| Formula | Symmetry | Case | Theory | Remark | Result |
|---|---|---|---|---|---|
| Al₀.₂₅Ga₀.₇₅N with SiO₂ films on its polar faces | - | N atom (bonded to 1 H at 1.01 Å, 1 Al at 1.91 Å and 2 Ga at 1.97 Å; bonded to the added H; 6.1 Å into the Al0.25Ga0.75N from the interface at the N face (000-1) of Al0.25Ga0.75N) at interstitial H (charge +1; 5.1 Å into the Al0.25Ga0.75N from the interface at the N face (000-1) of Al0.25Ga0.75N) in a stack | PBEsol ΔSCF on HSE06 geometries | atoms' shifts narrowly missed their lab check; one small model of the interface | core-level N 1s binding-energy shift (relative to the same atom without the defect) 1.07 eV; initial-state part of the N 1s shift (relative to the same atom without the defect) 0.69 eV; final-state (screening) part of the N 1s shift (relative to the same atom without the defect) 0.38 eV |
| α-cristobalite SiO2(101) with 4.9 single silanols per nm² | - | band of the antisymmetric Hf-Cl stretch of Cl bonded to Hf (one mode per cell) at the reacting site after the step Zr-O-H* + HfCl4 → Zr-O-HfCl3* + HCl (earlier: ZrCl4 binds at O-H and loses Cl as HCl, then H2O replaces the grafted group's Cl with OH, releasing HCl (three times)), 1.6 nm² cell | rev-vdW-DF2 | such values missed their lab check in r2SCAN+rVV10; the product may have lower forms; less sure, as it couples to atoms that were held | harmonic wavenumber 302 cm-1 |
| adsorbate-free Ru (0001) facet | - | Si atom (bonded to 2 H and 2 N) of intact adsorbed SiH2(NEt2)2, coverage 0.63 per nm² | r²SCAN+rVV10 | at best metastable, as a reacted form is lower | bond length Si-H 1.48 Å; shortest bond length Si-N 1.72 Å; longest bond length Si-N 1.74 Å; height above the adsorbate-free surface's top heavy atom 4.6 Å |
| dissociation of adsorbed SiClI₂ into adsorbed SiClI and I on Ni/Si-terminated NiSi(010) (b < a < c setting) | - | - | RPBE//rev-vdW-DF2 | not checked against measurements | reaction energy (each species adsorbed separately) -0.87 eV |
| sinoite (disilicon dinitride oxide) | - | Si-site Cr, charge +1, spin 1/2, about C1 symmetry, nucleus: Si with 1 O at 1.61 Å and 3 N at 1.71 to 1.76 Å, 2.97 Å from the atom with the most spin | DD-PBE0 on HSE06 geometries | - | net spin on the atom (in its Voronoi cell) 0.004 electrons |
| reaction Ir(C2H4)2(acac)* → Ir(CH3C(O)CC(CH3)O)(C2H4)2* + H* on Ir(211) precovered with 2.2 B per nm² | - | 1.82 nm² cell, acac: acetylacetonate | harmonic transition-state theory on optB88-vdW//rev-vdW-DF2 | the same calculation in rev-vdW-DF2 missed its lab check on clean surfaces' barriers; it may split as it lands; may be too fast, as any rise to the separated fragments isn't counted | log10 of the forward rate constant in s⁻¹ (200 °C) 7.9; log10 of the forward rate constant in s⁻¹ (300 °C) 8.8; log10 of the forward rate constant in s⁻¹ (400 °C) 9.4 |
| hydroxylated α-Al₂O₃(0001) (15.3 bridging OH/nm²) | - | band of the symmetric C-H stretch of CH3 bonded to C (mixed with the antisymmetric C-H stretch of CH2 bonded to two C; one mode per cell) at the reacting site after the step O-H* + Ru(EtCp)2 → O-Ru(EtCp)* + EtCpH, 1.4 nm² cell | r²SCAN+rVV10 | such values missed their lab check in r2SCAN+rVV10; the product may have lower forms | harmonic wavenumber 3006 cm-1; anharmonic wavenumber (Morse estimate) 2875 cm-1 |
| beta-gallium oxide | - | Ga-site Ti, charge 0, spin 1/2, on the Ga site with 6 O at a mean 2.00 Å, about Cs symmetry, nucleus: Ga with 6 O at 1.93 to 2.07 Å, 3.07 Å from the atom with the most spin, mean of 2 alike | DD-PBE0 on HSE06 geometries | the sign means little, as η is near 1 | quadrupole coupling eQVzz/h of ⁶⁹Ga -7.19 MHz |
| P in place of Mo at the coincidence heterointerface of tetragonal MoSi₂(110) and O-terminated trigonal α-quartz SiO₂(0001) | - | one solute atom per 1.59 nm², matched at 9:7 surface cells, rotated by 19°, SiO2 strained by 4.4% and 4% | RPBE | the same calculation in r2SCAN missed its lab check; an idealized interface, with no sites tried inside the SiO2; the partner has distorted; the conductor would break within itself first; the fracture surfaces are metastable; the bare oxygen-rich face may have a lower form | Rice-Wang change in the work of separation per solute atom (negative if embrittling) (solute on the MoSi2 fracture surface) -0.71 eV |
| cubic InAl₃P₄ | P4̄3m, No. 215 | Al-site Hf, an ordered alloy | DD-RSH-CAM | - | distance from the Hf atom to its nearest neighbour, P (charge +1) 2.52 Å; displacement of the Hf atom from the lattice site (charge +1) 0.01 Å; distance from the Hf atom to its nearest neighbour, P (charge 0) 2.53 Å; displacement of the Hf atom from the lattice site (charge 0) 0.01 Å |
| GeSe₂ in non-crystalline form | - | reaction Se-Se + H2S → Se-SH + H-Se of one molecule with one Se-Se bond, at one 2.36 Å bond picked as typical, with the attacked Se bonded to 1 Se and 1 Ge, and the leaving Se to 1 Ge and 1 Se at an angle of 98° to the bond, at the transition state | r²SCAN+rVV10 | a learned potential made the glass; other bonds change too; the highest of 2 saddles | imaginary wavenumber with the rest of the glass held still 25 cm-1; distance from the attacked Se to the leaving Se 3.06 Å; distance from the attacked Se to the molecule's S 2.18 Å; distance from the molecule's S to the transferred H 3.32 Å; distance from the leaving Se to the transferred H 1.48 Å |
| aminated monoclinic HfO2(001), with 3.8 bridging NH2 and 3.8 bridging OH per nm², then modified (added HCl: 1.9 per nm²) | - | recoil ejection of HfCl from the surface, kick along the outward normal to the group HfCl as a whole with ligands that it shared with its neighbours, which has 6 Hf-O and 1 Cl-Hf bonds to the surface and whose Hf lies 3.18 Å below the highest atom, 1.06 nm² cell at 0 K, one trajectory after a recoil of 25.11 eV, the departing fragment being the kicked atoms with any ligands that hung on them, less any that have broken away | r²SCAN molecular dynamics | may be off, as the trajectory didn't conserve energy well | force pulling the departing fragment back (at 369.41 fs) -0.43 eV/Å; force pulling the departing fragment back (at 423.79 fs) 1.36 eV/Å; force pulling the departing fragment back (at 479.97 fs) 0.70 eV/Å |